First-principles data

formula  symmetry  system  theory  remark  result
orthorhombic aluminium oxychloride  Pmmn, no. 59  freestanding sheet, 2 layers thick  rev-vdW-DF2  -  ionization potential 8.00 eV
monoclinic ordered Sc$_{0.8}$In$_{0.2}$N  C2/m, no. 12  neutral $\mathrm{V_{Sc}}$ (site 2 of 2), supercell size: 30 atoms  DFT (LDA)  -  calculated largest eigenvalue gap in the neighborhood of the Fermi level 1.021 eV; calculated ε(lowest unoccupied) − ε(highest occupied) 0.000 eV
Pt2SSe3  P-3m1  neutral Se vacancy (site 2 of 3), 36-atom cell  PBE+D3(BJ)  -  N(E) within ~0.4 eV of E$_{F}$ 0.256 states/eV per atom
NiFe  Pmmn  (100) surface, 5.0 Å film  PET-OMat-S (machine-learned potential)  -  surface formation energy 2.38 J/m^2
(1 1 1) L12 PdPt$_{3}$ surface  -  11.4 Å thick  PW91  doubtful: it includes the strain energy of another functional's geometry  surface formation energy 1.45 J/m^2
trigonal Al$_{4}$In$_{4}$N$_{12}$ScY$_{3}$  P3m1, no. 156  -  DFT (r2SCAN)  -  electron band mass 0.54 mₑ
Pd2GeSi  Pmc21  (010) surface, 12.6 Å film  DFT (LDA)  doubtful  N(E) within ~0.2 eV of E$_{F}$ 0.378 states/eV per atom
orthorhombic AlInN$_{6}$Sc$_{4}$  Cmmm, no. 65  -  DFT (PBEsol)  -  calculated largest eigenvalue gap in the neighborhood of the Fermi level 0.389 eV; calculated ε(lowest unoccupied) − ε(highest occupied) 0.389 eV
(0 1 0) monoclinic ordered Al$_{0.4}$In$_{0.2}$Ga$_{0.4}$P$_{0.6}$As$_{0.4}$ surface  Cm, no. 8  4.0 Å thick  SevenNet-0 (machine-learned potential)  -  surface formation energy 0.51 J/m^2
Zr2CN  P4/mmm  -  DFT (PBE)  -  unit-cell parameter a 3.292 Å; lattice constant c 4.648 Å
TaNbS2Te2  P-6m2  -  PBE+D3(BJ)  -  unit-cell parameter a 3.373 Å; lattice constant c 13.06 Å
monoclinic ordered In$_{0.5}$Ga$_{0.5}$S$_{0.75}$Se$_{0.25}$  Pm, no. 6  $\mathrm{Cd_{In}}$ (next to 1 Ga, 2 S and 1 Se), site fraction 1/8  DFT (PBE)  -  ΔE$_{sub}$ 1.04 eV